First-principles data

Formula	Space group	Case	Method	Surface energy σ [J m⁻²]
CdAg	P-6m2	(11-20) surface, 7.5 Å film	MACE-MPA-0 (machine-learned potential)	0.65
LaH$_3$	Fm$\bar{3}$m	(110) surface, slab thickness = 5.8 Å	DFT (r2SCAN)	0.91